Simulation summary

According to r2SCAN, Ba1 Cd2 O3 in Immm, No. 71 has a mass density of 7.08 g/cm³, an energy relative to competing phases of 20 meV per atom and a crystal binding energy relative to isolated atoms of 3.88 eV per atom.

At the HSE06 level, Al1 Ga1 N2 in Pna2_1, No. 33 shows a p-type Fermi surface complexity factor calculated with the HSE06 hybrid functional of 1.6, a smallest principal hole effective mass (HSE06) of 0.58 m₀, a HSE06-calculated hole mass m_h along the highest-mass direction of 2.48 m₀, a HSE06 minimum direct VB1–VB2 splitting near the VBM of 0.00 eV, an assured hole complexity factor calculated with the HSE06 hybrid functional of 1.6 and an assured HSE06 hole DOS effective mass of 1.60 m₀.

According to r2SCAN, B1 Sc1 Tl1 in R-3m, No. 166 has a shear modulus G of 57 GPa and a Young modulus of 142 GPa.

According to r2SCAN, Al4 Mg1 Ti5 in P4/m, No. 83 has a heat of formation of -0.3 eV per atom.